Compound, Symmetry, Case, Method, Remark, Result, experimental value
Y2LuScO6, R3, -, PBE, doubtful, formation enthalpy -3.58 eV atom⁻¹, -
rhombohedral InAlSb2 (indium aluminum antimonide), "R3m, #160", "(11-20)-oriented surface, film thickness 9.0 Å", r2SCAN, doubtful: it includes the strain energy of another functional's geometry, surface formation energy 0.51 J/m^2, -
rhombohedral TiMoC2 (titanium molybdenum carbide), "R-3m, #166", "neutral antisite molybdenum on the titanium sublattice, cell size N_atoms = 28", PBE, -, average DOS within approximately ±0.4 eV of the Fermi level 0.379 states/eV per atom, -
(110) tetragonal Co-Cu-Al compound CoCuAl2 surface, "P4/mmm, #123", film thickness 4.0 Å, PBEsol, -, mean distance to the closest neighbouring atom 2.472 Å; film thickness t from the outermost nuclear positions 2.058 Å; shortest nearest-neighbor distance 2.445 Å, -
rhombohedral GaAlSb2 (gallium aluminum antimonide), "R3m, #160", "(11-20)-oriented surface, film thickness 4.3 Å", PBEsol, -, mean distance to the closest neighbouring atom 2.609 Å; film thickness t from the outermost nuclear positions 2.775 Å; shortest nearest-neighbor distance 2.600 Å, -
SiGe5N8, R-3m, -, HSE06@PBE, -, calculated band gap Eg 3.40 eV, -
tetragonal aurous bromide, "P4_2/ncm, #138", "2D sheet, 2 ML", MS2, -, conduction-band effective mass 0.84 m_0, -
monoclinic Ga2In2AsSb3, "Cm, #8", -, PBEsol, -, maximum zone-centre phonon frequency ω_max of the modelled cell 229.4 1/cm, -
BiSbS3, -, sheet, r2SCAN, -, ionisation energy 6.04 eV, -
Na3Li5Se4, P-43m, -, r2SCAN+D3(BJ), -, conduction-band effective mass 0.29 m_0, -
orthorhombic Ti-W compound TiW, "Cmmm, #65", -, r2SCAN, -, formation enthalpy 0.00 eV atom⁻¹, -
Ga5P3As2, R3m, "(11-20) surface, 4.0 Å film", PET-MAD-S 1.6 (machine-learned potential), -, surface formation energy 0.63 J/m^2, -
triclinic Nb8As5P2Se, "P1, #1", near configuration, PBE, -, pair interaction energy E_int (negative values indicate attraction) 0.048 eV, -
Mg7SeTe6, R-3m, "neutral Mg vacancy (site 4 of 4), 42-atom cell, from the pure elements", r2SCAN, doubtful: it includes the strain energy of another functional's geometry, formation enthalpy 3.17 eV, -
O3-potassium chromium disulfide, -, -, vdW-DF-cx, -, largest atomic spin magnetic moment 3.105 μ_B, "ordered moment = 3.04 μB (for Cr, powder neutron diffraction)"
rhombohedral SnSi4C5, "R3m, #160", "nitrogen dopant on a carbon site (site 4 of 5), substituted fraction x = 1/15", PBEsol, -, "unit-cell edge length a 3.171 Å; c 39.02 Å; ⟨dNN⟩ (dopant site, 4-fold coordination) 1.936 Å; volume change per atom -0.630 %", -
SnHfO4, I41md, -, PBE, -, volume per atom 12.7 Å^3/atom, -
ScInN2, R-3m, "neutral N vacancy (next to 6 In), 32-atom cell, from the pure elements", r2SCAN, doubtful, formation enthalpy 2.08 eV, -
monoclinic InAl2N3 (indium aluminum nitride), "Cm, #8", "carbon dopant on a nitrogen site (site 2 of 6), substituted fraction x = 1/18", PBE0+D3(BJ), doubtful, calculated maximum gap around the Fermi energy 1.850 eV; calculated gap between the highest occupied and lowest unoccupied levels 1.850 eV, -
rhombohedral Li2AuAlAs2 (lithium gold aluminum arsenide), "R3m, #160", "cadmium dopant on a lithium site (10-fold site), x_Cd = 25%", WC, doubtful: this method may have relaxed the cell to another structure than the given one, average DOS within approximately ±0.4 eV of the Fermi level 0.252 states/eV per atom, -
cubic Y-Sn compound YSn3, "Pm-3m, #221", -, LDA, "doubtful: the k-mesh, or the interpolation on it, may be too coarse", average DOS within approximately ±0.2 eV of the Fermi level 0.475 states/eV per atom, -
tetragonal WMoN (tungsten molybdenum nitride), "I4_1md, #109", "(110)-oriented surface, film thickness 6.0 Å", WC, -, average DOS within approximately ±0.2 eV of the Fermi level 0.813 states/eV per atom, -
CoPdNi, P3m1, "(11-20) surface, 6.5 Å film", PBEsol, -, vacuum work function 4.65 eV, -
(001) β-disilver telluride surface, -, film thickness 15.2 Å, optB88-vdW, -, vacuum work function 4.38 eV, -
Cs2SnCl6, Fm-3m, "(111) surface, 17.3 Å film", rSCAN, -, electron affinity (EA) 3.95 eV, -
orthorhombic SiGe, "Iba2, #45", -, PBEsol, doubtful, average DOS within approximately ±0.4 eV of the Fermi level 0.159 states/eV per atom, -
hexagonal TaNbC2 (tantalum niobium carbide), "P-6m2, #187", -, PBEsol, without LO-TO splitting, highest Γ-point phonon frequency 693 1/cm, -
PbSi2C3, P63mc, "neutral Si-on-Pb antisite, 36-atom cell", PBEsol, -, average nearest-neighbor outward relaxation at the defect site -0.271 Å; maximum host-atom displacement 0.324 Å, -
gold, -, "(001)-oriented film, about 10 Å thick, with platinum in place of the outermost gold", r2SCAN, -, vacuum work function 5.84 eV, -
monoclinic In2Al5P7 (indium aluminum phosphide), "Cm, #8", "neutral indium vacancy (site 1 of 2), 42 atoms per supercell, pure elements as reference", SevenNet-0 (machine-learned potential), -, formation enthalpy 2.25 eV, -
monoclinic HfSnS2Se2, "Pm, #6", "2D sheet, 1-layer-thick film", SevenNet-0+D3(BJ) (machine-learned potential), -, formation enthalpy -0.92 eV atom⁻¹, -
YSbO4, P2/c, -, PBE, -, conduction-band effective mass 0.45 m_0, -